Q: What does r2SCAN+rVV10 with HSE06 band edges give for a missing selenium atom (VSe) in In2Se3 (diindium triselenide) in Imm2 (Wyckoff 2a (0, 0, 0.28), at the chemical potential limit that most favors the defect)?
A: The formation energy with Fermi level in mid gap is 0.73 eV.

Task: estimate the r2SCAN+rVV10 with HSE06 band edges result for Br vacancy in ThNBr in P4/nmm (in the growth that favours it most) (remark: further charges may be stable).
Answer: formation energy with Fermi level in mid gap -0.13 eV